Computed values

[r2SCAN+rVV10] amorphous SiO2 with 4.1 OH per nm², band of the O-H stretch of hydrogen-bonded OH bonded to Si (one mode per cell) at the reacting site before the step O-H* + O-HfI3* → (O)2HfI2* + HI (earlier: HfI4 binds at O-H and loses I as HI), 1.5 nm² cell (remark: not checked against measurements; one small patch, and a learned potential made the glass): absolute IR intensity A per cell (E-field perpendicular to the surface) = 25 km/mol